Calculations on the (101) surface of Ag2TeI4 [I4/m] (11.0 Å film) with optB88-vdW (remark: doubtful: it includes the strain energy of another functional's geometry) yield a surface energy γ of 0.18 J/m².